rev-vdW-DF2 predicts that adsorbed CH<sub>3</sub>NH<sub>2</sub> on Ni/Si-terminated NiSi(111) (remark: this method missed its lab check on binding energies) has a harmonic free energy of adsorption at 10 Pa (200 °C) of -0.19 eV, a harmonic free energy of adsorption at 10 Pa (300 °C) of 0.05 eV and a harmonic free energy of adsorption at 10 Pa (400 °C) of 0.30 eV.
r2SCAN meta-GGA predicts that an O atom (bonded to 1 In and 2 Ga; 2.94 Å from the defect) at an O vacancy (charge 0; the missing O was bonded to 1 In and 2 Ga; nearest metals Ga at 1.3 Å, Ga at 1.6 Å, In at 2.2 Å, In at 3.4 Å and Ga at 3.4 Å) in a-InGaZnO (In:Ga:Zn = 1:4:1) (remark: not checked against measurements; a learned potential made the glass; with the core hole its sign may differ) has an initial-state O 1s binding-energy shift (relative to its element's mean in the defect-free film) of -0.12 eV and an initial-state O 1s binding-energy shift (relative to the same atom without the defect) of -0.35 eV.